First-principles data

Formula & Symmetry & Functional & Compression modulus [GPa] \\
\hline
Ni$_8$Zn & I4/mmm & r2SCAN meta-GGA & 208 \\
CrSO$_4$·3H$_2$O & Cc & r2SCAN+U & 42 \\